Simulation summary

glassy As$_{2}$Se$_{3}$, reaction As-Se + HCl → As-Cl + H-Se of one molecule with one As-Se bond, attack at As 3-fold coordinated by Se, leaving Se 2-fold coordinated by As with a 88° bond angle, one 2.43 Å bond chosen for low TS and product energies; PBE0-D3(BJ) on r²SCAN+rVV10 geometries (remark: not checked against measurements; a learned potential made the glass); initial-state energy (molecule next to the bond) referenced to the free gas and the bare glass -0.13 eV
glassy GeSe, reaction Ge-Ge + H2 → Ge-H + H-Ge of one molecule with one Ge-Ge bond, at one 2.7 Å bond selected for low transition-state energy, attacked Ge coordinated by 3 Se and 1 Ge, leaving Ge by 2 Se and 2 Ge, its other bonds at 101°, 113° and 127° to the breaking bond; PBE0-D3(BJ) on r²SCAN+rVV10 geometries (remark: not checked against measurements; a learned potential made the glass; other bonds change too); initial-state energy (molecule next to the bond) referenced to the free gas and the bare glass 0.33 eV
glassy phosphosilicate network of composition Si$_{32}$P$_{4}$O$_{74}$ with 0.125 P atoms per Si, reaction P=O + HCl → P(Cl)-OH of one molecule with one P=O bond, attack on P with 4 O ligands, at one double bond of length 1.45 Å selected for a low TS, its O attached to 1 P; PBE0-D3(BJ) on r²SCAN+rVV10 geometries (remark: not checked against measurements; the glass is a bond-switching model); initial-state energy (molecule next to the bond) referenced to the free gas and the bare glass -0.33 eV
silicon-rich hydrogenated amorphous silicon nitride (SiN:H) with 13% H (modelled as Si52N56H16), reaction Si-H + H2 → Si-H + H2 of one molecule with one Si-H bond, at one 1.49 Å bond picked as typical, with the attacked Si bonded to 1 H, 1 N and 2 Si, and the leaving H to 1 Si; rev-vdW-DF2 on r²SCAN+rVV10 geometries (remark: not checked against measurements; the glass is a bond-switching model); initial-state energy (molecule next to the bond) referenced to the free gas and the bare glass 0.46 eV
amorphous SiC:H dielectric whose H atomic fraction is 42% (represented by Si$_{40}$C$_{44}$H$_{60}$), reaction Si-C + HCl → Si-Cl + H-C of one molecule with one Si-C bond, one 1.88 Å Si–C bond picked for a low transition state, attacked Si bonded to 3 C and 1 Si, leaving C bonded to 2 H and 2 Si at 111°, 111° and 112° to the bond; rev-vdW-DF2 on r²SCAN+rVV10 geometries (remark: not checked against measurements; the glass is a bond-switching model); initial-state energy (molecule next to the bond) referenced to the free gas and the bare glass -0.31 eV
amorphous WO3, reaction W-O + H2O → W-OH + H-O of one molecule with one W-O bond, at one 1.76 Å bond picked for a low transition state, with the attacked W bonded to 5 O, and the leaving O to 2 W at an angle of 126° to the bond; PBE0-D3(BJ) on r²SCAN+rVV10 geometries (remark: not checked against measurements; a learned potential made the glass; other bonds change too; its cells are open ones, with large voids; the search is unsure in glasses with a metal); initial-state energy (molecule next to the bond) referenced to the free gas and the bare glass -0.43 eV
H-containing amorphous SiOCN (11 at.% H, simulated as Si$_{40}$O$_{40}$N$_{18}$C$_{10}$H$_{14}$), reaction Si-O + H2S → Si-SH + H-O of one molecule with one Si-O bond, single typical site: bond length 1.62 Å, Si under attack with 3 O and 1 N neighbors, departing O with 2 Si neighbors and a bond angle of 120°; PBE0-D3(BJ) on r²SCAN+rVV10 geometries (remark: not checked against measurements; the glass is a bond-switching model); initial-state energy (molecule next to the bond) referenced to the free gas and the bare glass -0.47 eV
non-crystalline SiO$_{2}$ with 1 mol of OH per 6 mol of Si (simulation cell Si$_{36}$O$_{75}$H$_{6}$), reaction Si-O + H2S → Si-SH + H-O of one molecule with one Si-O bond, scission of a representative 1.61 Å bond, with 4 O around the attacked silicon and 2 Si subtending 150° at the leaving oxygen; rev-vdW-DF2 on r²SCAN+rVV10 geometries (remark: not checked against measurements; the glass is a bond-switching model); initial-state energy (molecule next to the bond) referenced to the free gas and the bare glass -0.43 eV
borosilicate glass with an atomic ratio B:Si = 4:15 (modeled as Si$_{30}$B$_{8}$O$_{72}$), reaction Si-O + H2 → Si-H + H-O of one molecule with one Si-O bond, at one 1.63 Å bond picked for a low transition state and for a low product, with the attacked Si bonded to 4 O, and the leaving O to 1 B and 1 Si at an angle of 137° to the bond; r²SCAN+rVV10 (remark: not checked against measurements; the glass is a bond-switching model); initial-state energy (molecule next to the bond) referenced to the free gas and the bare glass 0.07 eV
organosilica glass (SiCOH) with equimolar CH3 and Si (model composition Si$_{22}$C$_{22}$O$_{33}$H$_{66}$), reaction Si-O + CH3OH → Si-OCH3 + H-O of one molecule with one Si-O bond, single typical site: bond length 1.63 Å, Si under attack with 3 O and 1 C neighbors, departing O with 2 Si neighbors and a bond angle of 130°; r²SCAN+rVV10 (remark: not checked against measurements; the glass is a bond-switching model); initial-state energy (molecule next to the bond) referenced to the free gas and the bare glass -0.49 eV
fluorosilicate glass (SiOF) with 7 atomic percent fluorine (model composition Si$_{36}$F$_{8}$O$_{68}$), reaction Si-O + HBr → Si-Br + H-O of one molecule with one Si-O bond, attack on Si bonded to 4 O, cleaving one 1.63 Å bond to O that bridges 2 Si at 128°, site chosen for low product energy; r²SCAN+rVV10 (remark: not checked against measurements; the glass is a bond-switching model); initial-state energy (molecule next to the bond) referenced to the free gas and the bare glass 0.12 eV
glassy Hf$_{2}$Si$_{2}$O$_{5}$N$_{2}$, reaction Si-N + HCl → Si-Cl + H-N of one molecule with one Si-N bond, single bond of length 1.75 Å chosen for a low saddle-point energy, nearest neighbours 2 O and 2 N for the attacked Si and 3 Si for the leaving N, angles to the bond at the latter 110° and 120°; PBE0-D3(BJ) on r²SCAN+rVV10 geometries (remark: not checked against measurements; a learned potential made the glass; other bonds change too; the search is unsure in glasses with a metal); initial-state energy (molecule next to the bond) referenced to the free gas and the bare glass 0.82 eV
glassy Nb$_{2}$O$_{5}$, reaction Nb-O + CH3OH → Nb-OCH3 + H-O of one molecule with one Nb-O bond, scission of a representative 1.83 Å bond, with 5 O around the attacked niobium and 2 Nb subtending 136° at the leaving oxygen; r²SCAN+rVV10 (remark: not checked against measurements; a learned potential made the glass; other bonds change too; the search is unsure in glasses with a metal; includes a lasting rearrangement of the glass); initial-state energy (molecule next to the bond) referenced to the free gas and the bare glass -0.41 eV
amorphous GeSe2, reaction Ge-Se + HCl → Ge-Cl + H-Se of one molecule with one Ge-Se bond, at one 2.36 Å bond picked as typical, with the attacked Ge bonded to 4 Se, and the leaving Se to 2 Ge at an angle of 102° to the bond; rev-vdW-DF2 on r²SCAN+rVV10 geometries (remark: not checked against measurements; a learned potential made the glass); initial-state energy (molecule next to the bond) referenced to the free gas and the bare glass 0.40 eV
organosilicate glass (SiCOH) with one methyl group to three Si (modelled as Si30C10O55H30), reaction Si-O + HBr → Si-Br + H-O of one molecule with one Si-O bond, at one 1.62 Å bond picked as typical, with the attacked Si bonded to 4 O, and the leaving O to 2 Si at an angle of 137° to the bond; r²SCAN on r²SCAN+rVV10 geometries (remark: not checked against measurements; the glass is a bond-switching model); initial-state energy (molecule next to the bond) referenced to the free gas and the bare glass 0.27 eV
glassy ZrO$_{2}$, reaction Zr-O + HBr → Zr-Br + H-O of one molecule with one Zr-O bond, single 1.96 Å bond picked for low TS energy, attacked Zr 6-fold coordinated by O, leaving O 2-fold coordinated by Zr, bond angle at that O 146°; PBE0-D3(BJ) on r²SCAN+rVV10 geometries (remark: not checked against measurements; a learned potential made the glass; other bonds change too; the search is unsure in glasses with a metal); initial-state energy (molecule next to the bond) referenced to the free gas and the bare glass 1.06 eV
amorphous organosilica (SiCOH) with a quarter of its siloxane linkages replaced by Si-CH$_{2}$-Si (represented by Si$_{32}$C$_{16}$O$_{48}$H$_{32}$), reaction Si-O + H2S → Si-SH + H-O of one molecule with one Si-O bond, scission of a representative 1.62 Å bond, with 4 O around the attacked silicon and 2 Si subtending 136° at the leaving oxygen; PBE0-D3(BJ) on r²SCAN+rVV10 geometries (remark: not checked against measurements; the glass is a bond-switching model); initial-state energy (molecule next to the bond) referenced to the free gas and the bare glass 0.32 eV
borophosphosilicate glass with three B and two P to 14 Si (modelled as Si28B6P4O75), reaction P-O + HBr → P-Br + H-O of one molecule with one P-O bond, at one 1.56 Å bond picked as typical, with the attacked P bonded to 4 O, and the leaving O to 1 P and 1 Si at an angle of 143° to the bond; PBE0-D3(BJ) on r²SCAN+rVV10 geometries (remark: not checked against measurements; the glass is a bond-switching model; includes a lasting rearrangement of the glass); initial-state energy (molecule next to the bond) referenced to the free gas and the bare glass -0.44 eV
a-SiOₓ (x = 1.5, Si$_{44}$O$_{66}$ model), reaction Si-O + NH3 → Si-NH2 + H-O of one molecule with one Si-O bond, scission of a representative 1.63 Å bond, with 4 O around the attacked silicon and 2 Si subtending 156° at the leaving oxygen; rev-vdW-DF2 on r²SCAN+rVV10 geometries (remark: not checked against measurements; the glass is a bond-switching model); initial-state energy (molecule next to the bond) referenced to the free gas and the bare glass -0.28 eV
amorphous GeS2, reaction Ge-S + H2S → Ge-SH + H-S of one molecule with one Ge-S bond, at one 2.22 Å bond picked as typical, with the attacked Ge bonded to 4 S, and the leaving S to 2 Ge at an angle of 106° to the bond; r²SCAN+rVV10 (remark: not checked against measurements; a learned potential made the glass); initial-state energy (molecule next to the bond) referenced to the free gas and the bare glass -0.42 eV
glassy InGaZnO$_{4}$, reaction Zn-O + NH3 → Zn-NH2 + H-O of one molecule with one Zn-O bond, attack on Zn in one ZnO4 unit, breaking a representative 2.01 Å bond to O with 2 Zn and 2 In neighbors at 107°, 118° and 127° to that bond; PBE0-D3(BJ) on r²SCAN+rVV10 geometries (remark: not checked against measurements; a learned potential made the glass; other bonds change too; the search is unsure in glasses with a metal); initial-state energy (molecule next to the bond) referenced to the free gas and the bare glass 2.22 eV
glassy SrTiO$_{3}$, reaction Sr-O + H2 → Sr-H + H-O of one molecule with one Sr-O bond, a 2.47-Å bond chosen so that the product is low in energy, with 8 O on the attacked Sr and 1 Ti plus 2 Sr on the leaving O at 102° and 117° to the bond; r²SCAN+rVV10 (remark: not checked against measurements; a learned potential made the glass; other bonds change too; the search is unsure in glasses with a metal); initial-state energy (molecule next to the bond) referenced to the free gas and the bare glass 0.30 eV
densified amorphous SiO2, reaction Si-O + H2 → Si-H + H-O of one molecule with one Si-O bond, at one 1.65 Å bond picked for a low transition state, with the attacked Si bonded to 4 O, and the leaving O to 2 Si at an angle of 124° to the bond; rev-vdW-DF2 on r²SCAN+rVV10 geometries (remark: not checked against measurements; the glass is a bond-switching model); initial-state energy (molecule next to the bond) referenced to the free gas and the bare glass 0.37 eV
amorphous SiBCN with 8% H (modelled as Si28B24N54C8H10), reaction B-N + HBr → B-Br + H-N of one molecule with one B-N bond, at one 1.43 Å bond picked as typical, with the attacked B bonded to 2 N and 1 C, and the leaving N to 2 B and 1 Si at angles of 107° and 120° to the bond; r²SCAN+rVV10 (remark: not checked against measurements; the glass is a bond-switching model; this glass's gap and easiest reactions may be those of defects); initial-state energy (molecule next to the bond) referenced to the free gas and the bare glass -0.76 eV
amorphous SiOₓ with x = 1.75 (modelled as Si40O70), reaction Si-O + HBr → Si-Br + H-O of one molecule with one Si-O bond, at one 1.63 Å bond picked as typical, with the attacked Si bonded to 4 O, and the leaving O to 2 Si at an angle of 137° to the bond; r²SCAN+rVV10 (remark: not checked against measurements; the glass is a bond-switching model); initial-state energy (molecule next to the bond) referenced to the free gas and the bare glass -0.16 eV
glassy LaAlO$_{3}$, reaction Al-O + H2 → Al-H + H-O of one molecule with one Al-O bond, for cleavage of one typical Al–O bond of length 1.81 Å, Al center bound to 5 O, departing O bound to 2 Al and 1 La, angles at O of 114° and 125° to the bond; r²SCAN on r²SCAN+rVV10 geometries (remark: not checked against measurements; a learned potential made the glass; other bonds change too; the search is unsure in glasses with a metal); initial-state energy (molecule next to the bond) referenced to the free gas and the bare glass 1.01 eV
hydrogenated amorphous silicon carbonitride (SiCN:H) with 21% H (modelled as Si46N32C26H28), reaction Si-C + H2 → Si-H + H-C of one molecule with one Si-C bond, at one 1.91 Å bond picked as typical, with the attacked Si bonded to 2 N and 2 C, and the leaving C to 1 H and 3 Si at angles of 97°, 112° and 127° to the bond; r²SCAN on r²SCAN+rVV10 geometries (remark: not checked against measurements; the glass is a bond-switching model; this glass's gap and easiest reactions may be those of defects); initial-state energy (molecule next to the bond) referenced to the free gas and the bare glass 0.04 eV
amorphous Al3O3N, reaction Al-N + H2 → Al-H + H-N of one molecule with one Al-N bond, at one 1.89 Å bond picked as typical, with the attacked Al bonded to 1 O and 3 N, and the leaving N to 4 Al at angles of 82°, 88° and 114° to the bond; r²SCAN+rVV10 (remark: not checked against measurements; a learned potential made the glass; the search is unsure in glasses with a metal); initial-state energy (molecule next to the bond) referenced to the free gas and the bare glass 2.10 eV
glassy Si$_{2}$N$_{2}$O, reaction Si-O + H2S → Si-SH + H-O of one molecule with one Si-O bond, single typical site: bond length 1.61 Å, Si under attack with 1 O and 3 N neighbors, departing O with 2 Si neighbors and a bond angle of 163°; PBE0-D3(BJ) on r²SCAN+rVV10 geometries (remark: not checked against measurements; a learned potential made the glass; other bonds change too); initial-state energy (molecule next to the bond) referenced to the free gas and the bare glass 0.62 eV
hydrogenated amorphous silicon, with 10% H (modelled as H12Si108), reaction Si-Si + H2S → Si-SH + H-Si of one molecule with one Si-Si bond, at one 2.36 Å bond picked as typical, with the attacked Si bonded to 4 Si, and the leaving Si to 4 Si at angles of 88°, 102° and 111° to the bond; r²SCAN+rVV10 (remark: not checked against measurements; a learned potential made the glass; other bonds change too; some cells of the glass have a lower form); initial-state energy (molecule next to the bond) referenced to the free gas and the bare glass 2.35 eV
amorphous TiSi2O6, reaction Ti-O + NH3 → Ti-NH2 + H-O of one molecule with one Ti-O bond, at one 1.93 Å bond picked as typical, with the attacked Ti bonded to 5 O, and the leaving O to 3 Ti at angles of 92° and 128° to the bond; r²SCAN on r²SCAN+rVV10 geometries (remark: not checked against measurements; a learned potential made the glass; other bonds change too; the search is unsure in glasses with a metal); initial-state energy (molecule next to the bond) referenced to the free gas and the bare glass -0.97 eV
hydrogenated amorphous carbon (a-C:H) with 36% H (modelled as C96H54), reaction C=C + HCl → C(Cl)-CH of one molecule with one C=C bond, at one 1.34 Å bond picked for a low transition state, with the attacked C bonded to 3 C, and the double bond's other C to 1 H and 2 C at angles of 110° and 126° to the bond; PBE0-D3(BJ) on r²SCAN+rVV10 geometries (remark: not checked against measurements; the glass is a bond-switching model); initial-state energy (molecule next to the bond) referenced to the free gas and the bare glass -0.29 eV